Calculations on the (112̄0) surface of barium nickel germanide (Ba₂NiGe) (R3m, rhombohedral) (4.3 Å slab) with WC yield a density of states within about 0.2 eV of the Fermi level of 1.050 states/eV per atom.